Simulation summary

Task: estimate the HSE06 ΔSCF on r2SCAN geometries result for an O atom (neighbours Ga at 1.90 Å (which has 3 O), Ga at 1.94 Å (4 O), Zn at 2.12 Å (3 O), In at 2.27 Å (6 O); 2.58 Å from the defect) at an O vacancy holding two H (charge 0; as two H on metals; the missing O was bonded to 2 Ga and 1 Zn; nearest metals Ga at 1.7 Å, Ga at 1.9 Å, Zn at 2.0 Å, Zn at 3.8 Å and In at 3.9 Å) in amorphous InGaZnO4 (a-InGaZnO4) (remark: not checked against measurements; a learned potential made the glass).
Answer: O 1s core-level shift (CLS) from the mean O binding energy in the pristine film 0.64 eV